Calculated properties

PBEsol predicts that Cs<sub>2</sub>InBiBr<sub>6</sub> (No. 225) (+1% biaxial strain in the (001) plane) has a cell volume per atom of 40.3 Å³/atom.
SevenNet-l3i5 (machine-learned potential) gives yttrium zirconate (Y<sub>2</sub>Zr<sub>2</sub>O<sub>7</sub>) (No. 227) a cell volume per atom of 13.6 Å³/atom.
PBEsol gives RbTlCu<sub>2</sub>H<sub>4</sub> (No. 216) a cell volume per atom of 13.7 Å³/atom.
SevenNet-l3i5 (machine-learned potential) gives TiNiZn5 (P4/mmm) a cell volume per atom of 15.3 Å³/atom.
r2SCAN predicts that ScNi<sub>2</sub>Si<sub>3</sub> (No. 139) (+1% uniaxial strain along [100]) has a cell volume per atom of 14.1 Å³/atom.
r2SCAN predicts that Ta8Nb2Pd (C2/m) (-1.6% uniaxial strain along [010]) has a cell volume per atom of 17.7 Å³/atom.
r²SCAN+rVV10 gives V4CrMo (Cmmm) a cell volume per atom of 13.2 Å³/atom.
PBEsol predicts that Cu<sub>2</sub>MnGeS<sub>4</sub> (No. 121) (+2% biaxial strain in the (001) plane) has a cell volume per atom of 18.8 Å³/atom.